Task: estimate the HSE06 result for Bi12Ta3MoO28 (#1).
Answer: computed electronic band gap 2.11 eV

Task: estimate the r²SCAN result for Y6In2N (#225).
Answer: average volume per atom 25.5 Å^3/atom

Task: estimate the r²SCAN result for the (101) surface of LuPt2Si2 (I4/mmm).
Answer: work function Φ 3.73 eV

Task: estimate the HSE06 result for Be2GeSiP4 (#82).
Answer: computed smallest valence-to-conduction band separation at the same k-point 1.93 eV and computed SOC-corrected band gap 1.55 eV

Q: What does r²SCAN give for Gd2PdAl3 (10-10) (#194)?
A: The work function Φ is 3.10 eV.

Task: estimate the r²SCAN result for Ta2CoSi2 (C2/m).
Answer: total magnetic moment per atom 0.00 μB per atom

Q: What does HSEsol give for Pb7CdAl16Te32 (I422)?
A: The average volume per atom is 30.8 Å^3/atom.

Task: estimate the r²SCAN result for Bi12SnO20 (110) (#197).
Answer: surface energy 0.57 J m-2

Task: estimate the r²SCAN+rVV10 result for La2Zn5Sn (#63).
Answer: elongation ratio of the Wulff shape 1.01, Wulff shape flatness 1.06, area-weighted mean surface energy from the Wulff construction 1.236 J m-2, nanoparticle formation energy (size 5 nm) -0.317 eV atom⁻¹ and sphericity of the Wulff shape 0.96

Task: estimate the r²SCAN result for Li3CuFe2O6 (#12).
Answer: calculated density 4.54 g/cm3, formation energy ΔE_cp relative to the most competing phases 51 meV atom⁻¹ and atomisation energy per atom 4.58 eV atom⁻¹

Q: What does HSE06 give for Ba2Cu3VS6 (#15)?
A: The computed electronic band gap is 1.55 eV.

Task: estimate the r²SCAN result for Tm2V3Ge4 (010) (#62) (remark: on (010), N next to Tm and V, H to Ge, Tm and V).
Answer: r2SCAN dissociative adsorption energy of NH3 (adjacent fragments) -1.24 eV

Task: estimate the r²SCAN result for LaCu5Sn (110) (#62).
Answer: work function Φ 3.73 eV

Q: What does r²SCAN give for Ca5Sn2As6 (#55)?
A: The calculated density is 4.39 g/cm3, the formation energy ΔE_cp relative to the most competing phases is -13 meV atom⁻¹ and the atomisation energy per atom is 3.66 eV atom⁻¹.

Task: estimate the r²SCAN+rVV10 result for B2CS (110) (#122).
Answer: surface energy 1.95 J m-2

Task: estimate the r²SCAN result for ZrSn2O6 (#60).
Answer: shear modulus of elasticity 84 GPa and Young's modulus 219 GPa